Computed values

monoclinic La₂SiO₅ by r2SCAN => mean on site force constant (La) 195 N/m, mean on site force constant (Si) 728 N/m, mean on site force constant (O) 231 N/m
Bi₂P₄O₁₃ (C2/c) by r2SCAN => mean on site force constant (Bi) 188 N/m, mean on site force constant (P) 1008 N/m, mean on site force constant (O) 362 N/m
SrMnAsF (P4/nmm) by r2SCAN => mean on site force constant (Sr) 94 N/m, mean on site force constant (Mn) 110 N/m, mean on site force constant (As) 119 N/m, mean on site force constant (F) 74 N/m
Cu₂(PO₄)F (C2/c) by r2SCAN => mean on site force constant (Cu) 179 N/m, mean on site force constant (P) 963 N/m, mean on site force constant (O) 345 N/m, mean on site force constant (F) 104 N/m